Computed values

Q: What does DFT-r2SCAN give for Na3LiSn2O6 (space group C2/m)?
A: The Bader partial charge averaged over Na sites is 0.87 e, the Bader partial charge averaged over Li sites is 0.91 e, the Bader partial charge averaged over Sn sites is 2.48 e and the Bader partial charge averaged over O sites is -1.41 e.

Task: estimate the r2SCAN+U result for monoclinic CrO5P (space group Cc, no. 9).
Answer: Bader partial charge averaged over Cr sites 2.23 e, Bader partial charge averaged over P sites 3.90 e and Bader partial charge averaged over O sites -1.22 e

Q: What does r2SCAN+rVV10 give for orthorhombic GaK2RbSb2 (space group Ibam, no. 72)?
A: The Bader partial charge averaged over Rb sites is 0.71 e, the Bader partial charge averaged over K sites is 0.76 e, the Bader partial charge averaged over Ga sites is 0.25 e and the Bader partial charge averaged over Sb sites is -1.24 e.

Q: What does r2SCAN+rVV10 give for orthorhombic AgNa2KBr4 (space group Cmcm, no. 63)?
A: The Bader partial charge averaged over K sites is 0.85 e, the Bader partial charge averaged over Na sites is 0.88 e, the Bader partial charge averaged over Ag sites is 0.41 e and the Bader partial charge averaged over Br sites is -0.76 e.